{"compound": "(2,4-dimethylpentadienyl)(ethylcyclopentadienyl)ruthenium adsorbed on bare W(110)", "system": "coverage 0.88 per nm², intact", "method": "rev-vdW-DF2", "remark": "partly dissociated, with a bond stretched by over 18%", "shortest bond from adsorbate Ru to surface W [Å]": 2.73}